DFT results

r²SCAN predicts that AgAlGe2O6 (space group No. 15) has a B_0 of 57 GPa. r²SCAN predicts that Zr2V2C3 (space group No. 12) has a B_0 of 209 GPa. r²SCAN predicts that ZrFeIn5 (space group No. 123) has a B_0 of 80 GPa. r²SCAN gives Y3Zn9Al2 (space group No. 71) a B_0 of 84 GPa. r²SCAN predicts that V3Mn4Si (space group No. 166) has a B_0 of 115 GPa. r²SCAN gives LaMgCuP2 (space group No. 156) a B_0 of 80 GPa. r²SCAN gives BaCaO2 (space group No. 62) a B_0 of 84 GPa. r²SCAN gives LaAgZn3 (space group No. 63) a B_0 of 76 GPa. r²SCAN predicts that Pt7SnSi2 (space group No. 139) has a B_0 of 223 GPa. r²SCAN+rVV10 gives Ag3ZrTe4 (space group No. 215) a B_0 of 20 GPa. r²SCAN+rVV10 predicts that Ba7Br2Cl12 (space group No. 174) has a B_0 of 35 GPa. r²SCAN gives BaNiSnGe2 (space group I4mm) a B_0 of 70 GPa. r²SCAN predicts that ScVPt2Sn2 (space group No. 31) has a B_0 of 123 GPa. r²SCAN predicts that Ba2Sr2Ca3 (space group No. 2) has a B_0 of 12 GPa. r²SCAN predicts that cadmium germanium diphosphide chalcopyrite has a B_0 of 74 GPa. r²SCAN predicts that Ni2SnBi (space group No. 59) has a B_0 of 113 GPa. r²SCAN gives Ag3BiS3 (space group No. 161) a B_0 of 32 GPa. r²SCAN+rVV10 predicts that Cs2SiSe3 (space group No. 12) has a B_0 of 16 GPa. r²SCAN gives ZrIr6Si4 (space group No. 187) a B_0 of 274 GPa. r²SCAN+rVV10 gives Sr4SbI5 (space group No. 12) a B_0 of 18 GPa. r²SCAN gives ZrTi2As (space group No. 63) a B_0 of 137 GPa. r²SCAN predicts that Y3Au4Al2 (space group C2/m) has a B_0 of 100 GPa. r²SCAN gives PrNiB4 (space group No. 139) a B_0 of 188 GPa. r²SCAN gives Fe2NiZnN (space group Cmmm) a B_0 of 181 GPa. r²SCAN+rVV10 predicts that C8H16Br4S4Sn (space group Cmcm) has a B_0 of 15 GPa. r²SCAN predicts that Nb2VPd (space group No. 123) has a B_0 of 189 GPa. r²SCAN gives NaLaW2O8 (space group I-4) a B_0 of 72 GPa. r²SCAN gives MnIrPd6 (space group No. 225) a B_0 of 196 GPa. r²SCAN+rVV10 gives C22H28Cd3N2O14P2 (space group P-1) a B_0 of 31 GPa. r²SCAN+rVV10 gives LaAsTe (space group No. 62) a B_0 of 64 GPa. r²SCAN gives Sc6GaP2Se3 (space group No. 12) a B_0 of 87 GPa. r²SCAN gives Ba2Zn3Si4 (space group C2/m) a B_0 of 62 GPa.